DFT results

a free-standing (001) slab of polar orthorhombic (Pca21) ZrO2 with 8 cation layers (c is the polar axis, no adsorbates, in-plane lattice allowed to relax, areas and surface polarity labels refer to the as-cut slab) was studied in r2SCAN+rVV10 (remark: not checked against measurements; the film left that phase as it relaxed, and what it became depends on the search), where its surface excess energy per unit area relative to the parent crystal, averaged over both sides equals 1.518 J m-2, its energy measured from that of the bulk P21/c monoclinic structure equals 350.9 meV per cation and its E_vac at the face with positive polarisation charge referenced to E_vac at the face with negative polarisation charge equals 0.00 eV.
An O atom (bonded to 4 Zn; 2.38 Å from the defect) at an O vacancy holding two H (charge 0; as two H on metals; the missing O was bonded to 1 In, 1 Ga and 2 Zn; nearest metals Zn at 1.7 Å, Ga at 1.9 Å, Zn at 2.3 Å, In at 2.4 Å and Zn at 3.5 Å) in amorphous indium gallium zinc oxide with an atomic ratio of In:Ga:Zn = 1:3:2 was studied in r2SCAN (remark: such values missed their lab check; a learned potential made the glass), where its ¹⁷O NMR quadrupolar coupling parameter C_Q equals 2.77 MHz and its η (EFG) equals 0.77.
The reaction O-H* + SiH3(NiPr2) → O-SiH3* + HNiPr2 (SiH3(NiPr2) = (diisopropylamino)silane) on methylated amorphous SiO2 (a model of SiOCH), with 2.8 Si-CH3 and 1.4 OH per nm² (1.45 nm² cell) was studied in r2SCAN+rVV10 (remark: this method missed its lab check on barriers; one patch of a glass that a learned potential made; the slab may have a lower form), where its transition-state energy relative to the adsorbed state equals 0.34 eV and its apparent activation energy relative to the separated reactants equals -0.43 eV.
Within r2SCAN+rVV10//rev-vdW-DF2, the reaction Mo(CH2CHCH2)Cp(CO)2* → Mo(CH2CHCH2)Cp(CO)* + CO* on Mo(110) precovered with 1.7 (Cp) per nm² (surface cell area 1.75 nm²) (remark: the same calculation in rev-vdW-DF2 missed its lab check on clean surfaces' barriers) is found to have an apparent activation energy relative to the gas-phase reactant of -5.36 eV and a change in apparent activation energy relative to the clean surface, both measured from the gas phase of -0.03 eV.
Within r2SCAN, a Zn atom (bonded to 4 O at 1.87 to 2.19 Å) in amorphous indium gallium zinc oxide with an atomic ratio of In:Ga:Zn = 4:1:1 (pristine, quenched model 1) (remark: such values missed their lab check; a learned potential made the glass) is found to have a ⁶⁷Zn quadrupole coupling C_Q (eQV_zz/h) of 29.1 MHz and a η (EFG) of 0.81.
As on B's site in cubic BAs (space group F-43m) (in its lowest form at each charge) was studied in r2SCAN (remark: not checked against measurements), where its one third of the trace of the isotropic elastic dipole tensor, Tr(P)/3, in the +2 charge state with the Fermi energy at the valence-band edge (positive if the defect expands the lattice) equals 15.5 eV.
Within HSE06 ΔSCF, an O atom (bonded to 1 Si at 1.59 Å and 1 Hf at 2.04 Å with an angle of 127°; 0.5 Å into the amorphous Hf0.5Zr0.5O2 from the interface) in a stack of amorphous Hf0.5Zr0.5O2 film on amorphous SiO2 (remark: atoms' shifts narrowly missed their lab check; one small model of the interface) is found to have an O 1s core-electron binding energy shift (ΔCEBE), with the a-Hf0.5Zr0.5O2 interior average set to zero of 0.35 eV.
Within PBEsol + non-self-consistent spin-orbit coupling on rescaled r2SCAN geometries, a free-standing 1.27 nm thick (10-10) film of TaN (space group P-6m2) (10 atomic layers, unlike faces with the top one Ta-terminated, 300 K, current along [1-210]) (remark: not checked against measurements; a slightly lower magnetic state may exist) is found to have a Sharvin conductance per width GSh/W at a Fermi-level offset of -0.2 eV of 9.71 G₀/nm, a Sharvin conductance per width GSh/W at a Fermi-level offset of -0.1 eV of 9.53 G₀/nm, a Sharvin conductance per width GSh/W at a Fermi-level offset of +0.1 eV of 7.31 G₀/nm and a Sharvin conductance per width GSh/W at a Fermi-level offset of +0.2 eV of 6.85 G₀/nm.
Within r2SCAN+rVV10, the reaction [CH3S]* + HfCp(NMe2)3 → NMe2* + [CH3S]Hf(C5H5)(NMe2)2 (HfCp(NMe2)3 = (cyclopentadienyl)tris(dimethylamido)hafnium) at a full inhibitor layer of methanethiol (bound by MeSH → CH3S* + ½ H2; 8.1 per nm²) on bare W(110) surface (1.48 nm² supercell) (remark: not checked against measurements; from a constrained structure, not a true saddle) is found to have an apparent activation energy relative to the separated reactants of 5.20 eV and a transition-state energy relative to the adsorbed state of 5.95 eV.
Within r2SCAN + harmonic transition-state theory, V_O near the orthorhombic Hf0.5Zr0.5O2(100)/amorphous Al2O3 interface (0.7 Å into the amorphous Al2O3 from interface 1, total charge +2, reaction: H in the O vacancy + H on a nearby anion → the vacancy + H2) (remark: one path at one site in one model; the reactants have a lower arrangement; only H's modes are counted; no tunnelling; not checked against measurements) is found to have a forward H/D kinetic isotope effect at 125 °C of 2.9 and a forward H/D kinetic isotope effect at 400 °C of 2.0.
Within harmonic transition-state theory on RPBE//rev-vdW-DF2, the reaction SiF3I* → SiF3* + I* on Ni/Si-terminated NiSi(010) (axes b < a < c) (remark: the reactant is unbound in this method, so this means little) is found to have a log10 k_fwd (s⁻¹) at 200 °C of 7.9, a log10 k_fwd (s⁻¹) at 300 °C of 8.6 and a log10 k_fwd (s⁻¹) at 400 °C of 9.2.
Within r2SCAN-D4//ωB97X-D3(BJ), ion-pair production in the gas phase (e + YO(OH) → YO⁺ + OH⁻ + e) (remark: not checked against measurements) is found to have a thermochemical threshold Eth(0 K) of 9.00 eV.
A Cu–B defect pair (Cu(i)–B(Si)) in c-silicon (most favourable atomic arrangement for each defect charge) was studied in r2SCAN, where its relaxation volume ΔV_rel of the 0 charge state equals -10.8 Å^3, its strain derivative of the formation energy in charge state 0 under tensile biaxial strain in the (001) plane equals 82 meV/%, its lowest slope of formation energy vs. tensile strain among defect orientations, uniaxial stress along [110], charge 0 equals 34 meV/% and its maximum ∂E_form/∂ε over orientations, uniaxial tension along [110] with lateral relaxation, charge state 0 equals 43 meV/%.
Within r2SCAN-D4//PBE0-D3(BJ), the gas-phase reaction WCl6 + SiH4 → WHCl5 + SiH3Cl (remark: not checked against measurements) is found to have a 298 K reaction enthalpy of 16.1 kJ mol⁻¹.
A Pt-site vacancy (V(Pt)) in diplatinum silicide (space group I4/mmm) was studied in RPBE + dilute-defect thermodynamics with r2SCAN vibrations (remark: the same calculation in r2SCAN missed its lab check on diffusion in compounds), where its log10 of the equilibrium defect concentration per lattice site at 400 °C in the stoichiometric crystal equals -8.1, its base-10 logarithm of the equilibrium number of defects per lattice site at 400 °C in off-stoichiometric material with 0.2 at.% excess platinum equals -11.1 and its base-10 logarithm of the equilibrium number of defects per lattice site at 400 °C in off-stoichiometric material with 0.2 at.% excess silicon equals -2.8.
CCH2CHC on Ir(111) was studied in rev-vdW-DF2, where its shortest interfacial C–Ir bond, adsorbate C to surface Ir equals 1.98 Å, its longest C-C bond length in the adsorbate equals 1.53 Å and its longest carbon-hydrogen bond length in the adsorbate equals 1.10 Å.
Within RPBE + dilute-defect thermodynamics with r2SCAN vibrations, antisite Si on the La sublattice (Si(La)) in lanthanum disilicide (space group I4_1/amd) (remark: not checked against measurements) is found to have a log10 of the equilibrium defect concentration per lattice site at 400 °C in the stoichiometric crystal of -7.8, a base-10 logarithm of the equilibrium number of defects per lattice site at 400 °C in off-stoichiometric material with 0.2 at.% excess lanthanum of -17.8 and a base-10 logarithm of the equilibrium number of defects per lattice site at 400 °C in off-stoichiometric material with 0.2 at.% excess silicon of -3.1.
Within ωB97M-V/SMD//B3LYP-D4, the aqueous cleavage of the Si-Si bond of Si(OSiH3)3-SiH3 (a cluster model of silicon under its native oxide) by water (associative reaction in pure water with 3 more waters included explicitly) (remark: this method missed its lab check) is found to have an Eel(reactant complex) − Eel(separated reactants) of -26.2 kJ mol⁻¹, a TS1 electronic energy relative to infinitely separated reactants (Si-O bond forming, 2 H transfers) of 36.1 kJ mol⁻¹, an electronic energy of the first intermediate (adduct) relative to the separated reactants of 20.8 kJ mol⁻¹, a ΔE_elec of the H-transfer transition state TS2 vs. separated reactants of 29.5 kJ mol⁻¹, a ΔE_elec of INT2 (adduct) vs. separated reactants of 22.3 kJ mol⁻¹ and an electronic energy of the third transition state relative to the separated reactants (Si-Si breaks and H transfer) of 60.6 kJ/mol.
Within HSE06 on r2SCAN geometries, a Zn atom (neighbours O at 1.94, 1.99, 2.02 and 2.07 Å; H at 1.67 Å; nearest metal Ga at 2.91 Å; 1.67 Å from the defect) at interstitial H (charge 0; as H on metal; nearest metals Zn at 1.7 Å, Zn at 1.7 Å, Ga at 3.0 Å, Zn at 3.3 Å and In at 3.4 Å) in low-density amorphous InGaZnO4 (5.53 g/cm³) (remark: a learned potential made the glass; the structure isn't a minimum in HSE06; the isotropic part lacks core polarization; this form is never the stable one in HSE06) is found to have a ⁶⁷Zn isotropic hyperfine parameter A_iso of -9.7 MHz, a principal ⁶⁷Zn HFCC (smallest in magnitude) of 13.3 MHz, an intermediate-magnitude principal component of the zinc-67 hyperfine interaction of -18.2 MHz and a zinc-67 principal hyperfine parameter A of largest magnitude of -24.2 MHz.
a freestanding (100)-oriented antipolar Pbca Hf0.5Zr0.5O2 thin film with a thickness of 6 cation layers (indexing cell: 10.0 × 5.2 × 5.1 Å, cation order: alternating Hf/Zr planes, H2O coverage: 3 per 27 Å² cell on each face) was studied in LDA on r2SCAN+rVV10 geometries (remark: not checked against measurements), where its energy measured from the monoclinic (P21/c) bulk and a reservoir of free H2O at 0 K equals -253.8 meV per cation and its E(parent bulk) − E(monoclinic P21/c bulk) equals 26.8 meV per cation.
A top Cu atom (originally bonded to 4 Cl) carrying 1 PMe3 on (001) CuCl2 (1.67 nm² surface cell) was studied in r2SCAN+rVV10 (remark: a lower magnetic state may exist; a state may be metastable), where its Bader charge q of the copper atom equals 0.84 e, its summed ligand Bader charge equals 0.47 e, its outward relaxation of the Cu atom equals 1.46 Å, its shortest bond length between the Cu atom and the surface equals 2.30 Å and its number of remaining Cu–surface bonds equals 4.
Within LAK on r2SCAN geometries, an H atom (neighbours Zn at 1.77 Å (which has 3 O), Zn at 1.87 Å (4 O); nearest O at 2.51 and 2.60 Å) with the most spin in its sphere at interstitial H (charge 0; as H on metal; nearest metals Zn at 1.8 Å, Zn at 1.9 Å, Zn at 3.0 Å, Ga at 3.2 Å and Zn at 3.3 Å) in amorphous Ga-Zn oxide (Ga:Zn = 1:1) (remark: a learned potential made the glass; the structure isn't a minimum in HSE06; this form is never the stable one in HSE06) is found to have an A_iso(¹H) of 714 MHz, a ¹H hyperfine coupling tensor principal component (smallest in magnitude) of 713 MHz, a principal value of A(¹H) with the second-largest magnitude of 713 MHz and a ¹H hyperfine coupling tensor principal component (largest in magnitude) of 715 MHz.
Within r2SCAN, O on C's site next to P on Si's site in 3C-SiC (space group F-43m) (in its lowest form at each charge) (remark: not checked against measurements) is found to have a minimum principal component of the elastic dipole tensor, charge state +1, Fermi level at the valence band maximum (positive for expansion) of -8.3 eV, a middle principal elastic dipole moment at charge +1, Fermi level at VBM (sign convention: positive expands the crystal) of -8.3 eV and a largest elastic dipole eigenvalue at charge +1, Fermi energy at the valence-band maximum (positive if the lattice expands) of 19.3 eV.
a pair of neutral B and In atoms in vacuum (energy: CM frame, scattering: classical, potential: repulsive part, state: lowest found) was studied in scalar-relativistic MP2 (remark: not checked against measurements), where its elastic momentum-transfer cross section Qm at 100 eV equals 2.55 Å², its elastic momentum-transfer cross section Qm at 300 eV equals 1.44 Å², its elastic momentum-transfer cross section Qm at 1000 eV equals 0.672 Å² and its elastic momentum-transfer cross section Qm at 3000 eV equals 0.285 Å².